Computed values

Within r2SCAN + T-matrix and Boltzmann transport, nickel at an interstitial site in cubic diamond (C) (charge state +1, 1 unpaired electron, free-carrier scattering neglected) (remark: this method missed its lab check on dopants that give free carriers; leaves out scattering by the defect's spin or reorientation; may not be converged in the phonon mesh; rough, as its electronic state depends on the k-points; rough, as an atom is too loosely held to be harmonic) is found to have a κ_lat(300 K) at a defect concentration of 1×10¹⁷ cm⁻³ of 2310 W/m·K, a 300 K lattice thermal conductivity at a defect density of 1E18 cm-3 of 2070 W/m·K, a lattice thermal conductivity κ_l (300 K, 1e19 defects/cm³) of 1170 W/m·K and a lattice contribution to the thermal conductivity at 300 K with 1 × 10²⁰ defects per cm³ of 324 W/m·K.
the reaction AlH(MeCp)* → AlH* + (MeCp)* on Al-terminated D023-ZrAl3(110) was studied in optB88-vdW//rev-vdW-DF2 (remark: the same calculation in rev-vdW-DF2 missed its lab check), where its activation energy from the adsorbed reactant equals 0.53 eV.